According to r²SCAN, CuMn2Sn2 (P2/c) has a cell parameter a of 4.334 Å, a lattice parameter b of 7.607 Å and a c-axis length of 5.389 Å.